Simulation summary

| Compound | Space group | Case | Functional | Remark | Result |
|---|---|---|---|---|---|
| AgBa2CuLa2O8 | Amm2, orthorhombic | - | vdW-DF-C09 | - | N(E) within ~0.4 eV of E_F 0.259 states/eV per atom |
| AgCl6KRu | P312, trigonal | neutral K self-interstitial, simulation box of 27 atoms | HSE06 | doubtful: the cells may be in different spin or electronic states, so their differences needn't come from the stated change | calculated largest energy gap near the Fermi level 1.054 eV |
| CsLiMnTe2 | I-4m2 | neutral Mn vacancy, 45-atom cell | DD-r2SCANH | not the ground state | calculated largest energy gap near the Fermi level 2.213 eV; M_tot per cell 38 μ_B; maximum atom-resolved spin moment 4.498 μ_B |
| HfRhSn | P-62c, hexagonal | neutral Rh vacancy (10-fold site), 36-atom supercell, referenced to the pure elements | PET-OMat-S (machine-learned potential) | - | E_form 2.66 eV |
| InSb2Ti6 | P-62m, hexagonal | - | r2SCAN-L | - | N(E) within ~0.2 eV of E_F 0.578 states/eV per atom |
| CdO2Zn | Cm, monoclinic | neutral Zn vacancy (site 3 of 4), 32-atom supercell, referenced to the pure elements | r2SCAN+D3(BJ)-ATM | doubtful: it includes the strain energy of another functional's geometry | E_form 5.80 eV |
| AlBiO3(001) surface | Pcca, orthorhombic | thickness t = 4.9 Å | PBEsol | - | specific surface energy 0.97 J/m² |
| Cs2Cu3F12Sn | R-3m, rhombohedral | neutral Cs vacancy, 36-atom supercell, referenced to the pure elements | PET-OMat-S (machine-learned potential) | not the ground state | E_form 4.96 eV |
| Pt3RuSi4Zr2 | P-4m2, tetragonal | Nb on the Zr site, 1-in-8 replacement | HSE06 | - | N(E) within ~0.4 eV of E_F 0.226 states/eV per atom |
| ClI | Cm, monoclinic | neutral I vacancy (next to 1 Cl and 1 I), simulation box of 32 atoms | HISS | - | calculated largest energy gap near the Fermi level 2.721 eV; M_tot per cell 1 μ_B; maximum atom-resolved spin moment 0.171 μ_B |
| BrCs2HfI5 | I4mm, tetragonal | Te on the Br site, 1-in-4 replacement | r²SCAN | - | M_tot per cell 1 μ_B; maximum atom-resolved spin moment 0.467 μ_B |
| gamma-O2Te | P212121, orthorhombic | Br on the O site (next to 1 Te), 1-in-16 replacement | HSE06 | - | lattice parameter along the a axis 4.539 angstrom; c 8.893 angstrom; mean dopant–nearest-neighbour distance 2.923 angstrom; change in average atomic volume 9.046 % |
| Mo2SSe7TiW | P1, triclinic | dopants on mutually distant sites | rVV10 | doubtful: the reference from which the result counts may be unsound | pair interaction energy (negative = attractive) 0.103 eV |
| BaAuIn3 | I4mm | neutral In vacancy (5-fold site), 25-atom cell, from the pure elements | r2SCAN+D4 | - | E_form 1.44 eV |
| ZrRuFeSn | F-43m | (110) surface, 4.4 Å film | PBEsol | - | work function Φ 3.92 eV |
| Li2O3Si(110) surface | Cmc21, orthorhombic | thickness t = 9.3 Å | r2SCAN+D3(BJ) | - | electron affinity (EA) 1.04 eV |
| AgIn5Ni2Pd2 | P3m1, trigonal | neutral In vacancy (site 5 of 5), simulation box of 30 atoms | HSE06 | - | N(E) within ~0.4 eV of E_F 0.376 states/eV per atom |
| Hf4SbAsP2 | P-6m2 | (11-20) surface, 7.4 Å film | r²SCAN | - | work function Φ 4.07 eV |
| AlO8ScTa2 | Cmmm, orthorhombic | - | HSE06 | - | calculated VBM–CBM gap 4.01 eV |
| In3La2Te6Y | C2/m, monoclinic | - | r2SCAN+SOC | doubtful: it includes the strain energy of another functional's geometry | E_form -1.21 eV/atom |
| Mg2Se5TeZn4 | Cm, monoclinic | - | SCAN | - | calculated VBM–CBM gap 1.49 eV |
| AuInTe2 | Pbcn, orthorhombic | neutral Li interstitial defect, 32-atom supercell, referenced to the pure elements | N12 | doubtful: it includes the strain energy of another functional's geometry | E_form -0.41 eV |
| Bi2HgSn | R-3m, rhombohedral | - | OFR2 | doubtful: it includes the strain energy of another functional's geometry | E_form 0.09 eV/atom |
| RbKAg2Te2 | P-3m1 | - | SG4 | doubtful: it includes the strain energy of another functional's geometry | E_form -0.56 eV/atom |
| In8P5Sb3 | P1, triclinic | As on the Sb site (site 1 of 3), 1-in-6 replacement | r²SCAN | - | lattice parameter along the a axis 4.320 angstrom; cell parameter along the b axis 7.503 angstrom; c 14.39 angstrom; mean dopant–neighbour distance over the 4 closest atoms 2.647 angstrom; change in average atomic volume -1.341 % |
| Co2Pt | - | slab cut parallel to the (001) plane, thickness ≈ 11 Å, Ni substituted for the outermost Co | HSE06 | - | work function Φ 4.65 eV |
| AlGaS3 | Pnma, orthorhombic | - | PET-OMat-S (machine-learned potential) | - | G_VRH 23.10 GPa; VRH Young's modulus 58.13 GPa; Voigt-Reuss-Hill Poisson ratio ν_VRH 0.258; speed of sound (longitudinal, polycrystalline) 4.878 km s⁻¹; S-wave velocity of the polycrystalline material 2.784 km s⁻¹; Debye temperature (elastic) 331.3 K |
| NiPtAl | Pnma | - | EAM (force field) | - | S-wave velocity of the polycrystalline material 2.061 km s⁻¹; Debye temperature (elastic) 289.3 K |
| HfTiAsP | P-3m1 | Ge substituting for As, 1 in 8 | r²SCAN | - | energy of substitution 1.16 eV |
| Ge2PtTi(010) surface | Pmc21, orthorhombic | thickness t = 6.4 Å | r²SCAN | - | N(E) within ~0.2 eV of E_F 0.545 states/eV per atom |
| CaMgYZn | P4mm | (110) surface, 5.0 Å film | HSE06 | - | calculated VBM–CBM gap 0.00 eV |
| Cu7InO4 | C2/m, monoclinic | N on the O site (3-fold site), with 8.33% nitrogen | r²SCAN | - | lattice parameter along the a axis 6.308 angstrom; cell parameter along the b axis 5.942 angstrom; c 9.028 angstrom; mean dopant–neighbour distance over the 3 closest atoms 1.834 angstrom; change in average atomic volume -1.891 % |